one Ti atom on free-standing pristine monolayer h-BN was studied in r2SCAN+rVV10 (remark: not checked against measurements; assumes that the spin changes freely), where its cross-layer diffusion barrier starting at the landing site equals 4.65 eV.